HfO2 [P42/nmc]; GW (G0W0@PBE); theoretical lowest direct band-gap energy E_dir: 6.429 eV [experimental value: HfO2 (phase not stated): smallest direct gap = 5.9 eV]
ordered Ge₀.₂Si₀.₈C [Imm2]; GFN1-xTB (tight binding); m_e*: 0.41 mₑ
ordered LaSe₀.₇₅S₀.₂₅ [Pm3̄m]; PET-OMat-S (machine-learned potential); lowest ω_opt(Γ) (< 0 if imaginary): 60.80 cm^-1
In5Te3S2 [I4/mmm]; LDA; average DOS within approximately ±0.2 eV of the Fermi level: 0.401 states/eV per atom
ordered In₀.₄Ga₀.₆P [R3m]; GFN1-xTB (tight binding); average volume per atom: 23.7 Å3/atom
half-Heusler HfPdSn; PBEsol; Poisson's ratio ν_H in the Hill approximation: 0.299; polycrystalline longitudinal elastic wave velocity v_l: 4.543 km/s; polycrystalline transverse sound velocity: 2.431 km/s; Debye characteristic temperature from elastic data: 294.8 K
Cu₆AlSi [Pmm2]; PBEsol; average volume per atom: 11.7 Å3/atom
O3-NaCrO₂ [R3̄m], -3% uniaxial deformation along [11̄00]; LDA (remark: not the ground state); average volume per atom: 9.5 Å3/atom
MnFe₂PdNi₈ [P4mm]; WC; net spin moment: 1.21 μB per atom
InBN₂ [P3m1]; LDA; m_e*: 0.21 mₑ
LiBe₂BO₃F₂ [R32]; AM05; m_e*: 0.66 mₑ
In₄Te₂SeS, isolated sheet; HSE06@PBE (remark: doubtful); ionization potential (IP): 5.69 eV
wurtzite CdTe [P6₃mc], sheared by +1.5% between the [0001] and [11̄00] axes; PBE; E(ε) − E(0): 0.286 meV per atom; shear component of the stress tensor: 0.170 GPa
SmMn₂Si₂ [I4/mmm]; r2SCAN; net spin moment: 1.99 μB per atom
GeSnO3 [Amm2]; PBE; lowest ω_opt(Γ) (< 0 if imaginary): -218.7 cm^-1; direction-averaged optical dielectric constant: 5.432; polarization-averaged long-wavelength refractive index: 2.331
AlN [P6₃/mmc]; PBE+D3; polycrystalline shear modulus in the Voigt-Reuss-Hill approximation: 184.3 GPa; VRH Young's modulus: 443.1 GPa; energy relative to wurtzite: 304.5 meV per atom [experimental value: AlN (P63mc): shear modulus = 130 GPa, Young's modulus = 340 GPa (98% AlN ceramic)]
Heusler ZnCo₂Ge; PBE (remark: doubtful: it includes the strain energy of another functional's geometry); heat of formation: -0.11 eV/atom
NbSnSi₄Ge₆ [C222]; PBE; ρ_calc: 4.412 g cm⁻³; average nearest-neighbor distance ⟨d_NN⟩: 2.463 angstrom; lattice parameter along the a axis: 5.574 angstrom; unit-cell parameter b: 18.39 angstrom; lattice parameter c: 5.578 angstrom; mean Nb-site bond distance (CN = 4): 2.554 angstrom
CuGaTi₂O₆ [P4/mmm]; LDA; net spin moment: 0.00 μB per atom
SnWO5 [I4mm]; PBEsol (remark: doubtful); m_e*: 1.09 mₑ
L12 YIn₃; LDA; average DOS within approximately ±0.2 eV of the Fermi level: 0.471 states/eV per atom
Ga₂AlN₃ [P3m1], (0001) biaxial strain, ε = +2%; PBE; m_e*: 0.18 mₑ
NbMn₂Al [Fm3̄m]; PBE; average volume per atom: 13.5 Å3/atom
9R Li [R-3m], -1% uniaxial strain along [0001]; MEAM (force field) (remark: without LO-TO splitting); highest-frequency Γ mode without LO–TO splitting: 230 cm^-1